Calculations on monolayer SnTe (SnS type) (at -2% strain along the armchair axis with the other axis held, in a form with no polar shift, on the polar form's lattice) with LDA (remark: not checked against measurements; it has no polar well) yield an E − E_polar of 0.00 meV per 4-atom cell.
Calculations on 4H-SiC (P63mc) at a substitutional N doping level of 7.6×10²⁰/cm³ (1.56% of C lattice sites) (periodic array of neutral dopants, site beside 4 Si (quasi-cubic), at the undoped r2SCAN lattice, site symmetry 3m, no spin-orbit coupling) with HSE06 on r2SCAN geometries (remark: this method missed its lab check; another form is close in energy, and other methods may prefer it) yield a calculated Δ(E_C − E_V) on doping for the host-like band edges of -0.075 eV.